DFT results

V_O defect in the interface region of a-Al2O3 on a-InGa3Zn2O8, layer: amorphous Al2O3, distance from interface 1: 1.9 Å, bonded atoms: 2 Al + 1 Ga by HISS (remark: one site in one model; one charge is only metastable; a nearby site is lower; a lower state of another sort isn't counted; a lower structure may be missing; the same calculation in HSE06 missed its lab check) → (+2/+1) charge transition level above the VBM of amorphous InGa3Zn2O8 4.08 eV, (+2/0) charge transition level above the VBM of amorphous InGa3Zn2O8 3.87 eV